| Formula | Space group | System | Functional | Remark | Result | expt. |
|---|---|---|---|---|---|---|
| In<sub>2</sub>MnZr<sub>2</sub>S<sub>6</sub> | C2/m, #12 | - | HISS | not the ground state | theoretical widest gap near the Fermi level 1.452 eV; theoretical gap between filled and empty levels 1.452 eV; largest spin moment on one atom 4.604 μB | - |
| ilmenite-type CuVO3 | R-3 | Y substituting for V, 1 in 8 | HSE06 | doubtful | theoretical widest gap near the Fermi level 0.410 eV | - |
| YIn<sub>6</sub>GaN<sub>8</sub> | P-42m, #111 | - | HSE06 | - | theoretical widest gap near the Fermi level 1.366 eV; theoretical gap between filled and empty levels 1.366 eV | - |
| Ta<sub>3</sub>TeI<sub>7</sub> | P6<sub>3</sub>mc, #186 | Br incorporated on the I sublattice (site 2 of 3), 1 in every 28 substituted | HSE06+D3(BJ) | - | theoretical widest gap near the Fermi level 1.229 eV; theoretical gap between filled and empty levels 1.229 eV | - |
| Ti<sub>5</sub>Pt<sub>5</sub>Ge<sub>3</sub>Si<sub>2</sub> | Imm2, #44 | neutral Pt vacancy (site 2 of 3), 30 atoms per supercell | DSH | - | theoretical widest gap near the Fermi level 0.679 eV; theoretical gap between filled and empty levels 0.679 eV | - |
| YC<sub>3</sub>O<sub>6</sub>H<sub>3</sub> | R3m, #160 | - | HSE06 | - | theoretical widest gap near the Fermi level 5.908 eV; theoretical gap between filled and empty levels 5.908 eV | - |
| SrBi<sub>2</sub>HfO<sub>6</sub> | R3, #146 | As incorporated on the Bi sublattice (site 2 of 2), 1 in every 6 substituted | HSE06 | - | theoretical widest gap near the Fermi level 3.682 eV; theoretical gap between filled and empty levels 3.682 eV | - |
| monoclinic zinc molybdate | - | - | PBE0-1/3 | - | theoretical widest gap near the Fermi level 5.283 eV; theoretical gap between filled and empty levels 5.283 eV | band gap = 3.22 eV (wolframite) |